Calculated properties

Fe₂LaNSi (Cmcm) by r²SCAN => EFG asymmetry (Si) 0.07, EFG tensor eigenvalue Vzz for N 0.25 ×10²¹ V/m², EFG asymmetry (N) 0.41, size of the N NMR quadrupolar coupling CQ 0.125 MHz, maximum nitrogen nuclear quadrupole resonance (NQR) frequency 0.107 MHz
Ni₂PdPtV (P2₁/m) by r²SCAN => EFG asymmetry (V) 0.08
Pd₃Pt₂V (Cmmm) by r²SCAN => EFG asymmetry (V) 0.18, EFG tensor eigenvalue Vzz for Pt -7.05 ×10²¹ V/m², EFG asymmetry (Pt) 0.32
La2Au2Zn (P4/mbm) by r²SCAN => EFG asymmetry (La) 0.07, EFG tensor eigenvalue Vzz for Au 22.2 ×10²¹ V/m², EFG asymmetry (Au) 0.17
ordered LiMg₀.₅Hg₀.₅F₄ (Cmmm) by r²SCAN => EFG asymmetry (Li) 0.29
GdHgRbSe₃ (Cmcm) by r2SCAN+rVV10 => EFG asymmetry (Rb) 0.27, EFG asymmetry (Gd) 0.16
Pb2HgS3 (C2/m) by r2SCAN+rVV10 => EFG asymmetry (Pb) 0.23, EFG tensor eigenvalue Vzz for Hg -43.2 ×10²¹ V/m², EFG asymmetry (Hg) 0.40, size of the Hg NMR quadrupolar coupling CQ 405 MHz, maximum mercury nuclear quadrupole resonance (NQR) frequency 208 MHz
Ag₂Al₃HfIrZr₂ (Amm2) by r²SCAN => EFG asymmetry (Hf) 0.55
GaHfPt (P6̄2c) by r²SCAN => EFG asymmetry (Hf) 0.99
Ba₃InIrO₉Ru (P6₃mc) by r²SCAN => EFG asymmetry (Ru) 0.13
MgPt₂Rh (Cmmm) by r²SCAN => EFG asymmetry (Rh) 0.00
Ga₃Ir₄Sr₂Zn (P4̄m2) by r²SCAN => EFG asymmetry (Sr) 0.12